{"compound": "reaction ScCp2* → Sc(Cp)* + (Cp)* on Al/Sc-terminated Al3Sc(111)", "method": "harmonic transition-state theory on RPBE//rev-vdW-DF2", "lg(k_fwd/s⁻¹) at 200 °C": 8.2, "lg(k_fwd/s⁻¹) at 300 °C": 9.0, "lg(k_fwd/s⁻¹) at 400 °C": 9.6, "log10 of the reverse rate constant in s⁻¹ at 300 °C, per site at unit coverages": 6.4}
{"compound": "gas-phase reaction SeCl → Se + Cl", "method": "a collision-limit estimate on PBE0-D3(BJ)", "remark": "not checked against measurements", "log10 of the upper limit to the high-pressure-limit rate constant (s⁻¹) at 200 °C": -15.3, "log10 of the upper limit to the high-pressure-limit rate constant (s⁻¹) at 300 °C": -10.0, "log10 of the upper limit to the high-pressure-limit rate constant (s⁻¹) at 400 °C": -6.3}
{"compound": "a-InGaZnO (In:Ga:Zn = 2:1:3)", "system": "O atom (bonded to 3 In and 1 Ga at 1.85 to 2.39 Å), defect-free, quenched sample 1", "method": "r²SCAN with semicore states", "remark": "such values missed their lab check; a learned potential made the glass", "nuclear quadrupole coupling constant C_Q of ¹⁷O [MHz]": -3.20}
{"compound": "amorphous HfO2 surface at a coverage of 6.7 OH per nm²", "system": "surface Hf atom (bonded to 6 O, and to F of the adsorbate; 3.3 Å below the adsorbate-free surface's top heavy atom; one of 2 alike) beside reacted F2 (split into 2 × F (on Hf)), coverage 0.84 per nm²", "method": "HSE06 ΔSCF on r²SCAN+rVV10 geometries", "remark": "its lab check passed, but had no case like this; one small patch, and a learned potential made the glass; its calibration, in a metal, may not carry over; other products may be lower; less sure for a transition metal in a compound", "Hf 4f7/2 core-level binding energy (CLBE, from the surface's pre-adsorption vacuum level, aligned to one measured peak) [eV]": 20.85}